Simulation summary

Q: What does HSE06 hybrid DFT give for Ca6PdAu5(010) [#65] (film thickness 15.1 Å)?
A: The vacuum work function is 2.85 eV.

Q: What does DFT (PBEsol) give for the (101) surface of MgV2Ir3 [P4/mmm] (8.2 Å film)?
A: The vacuum work function is 4.38 eV.

Q: What does BEEF-vdW give for a (110) film of Ag3CuAl2 (about 9 Å thick (on the ordered crystal's own axes), with Ir for the outermost Ag)?
A: The vacuum work function is 4.82 eV.

Task: estimate the HSE12s result for PtPd4(110) [#87] (film thickness 13.0 Å).
Answer: vacuum work function 4.90 eV